| compound | symmetry | functional | remark | energy of mixing from La4Zr3O12 and La4Si3O12 in the R-3 structure [meV/atom] |
|---|---|---|---|---|
| La4Zr2SiO12 | R-3 | MACE-MPA-0 (machine-learned potential) | doubtful: the cell and its end members may not have kept one structure | 17.90 |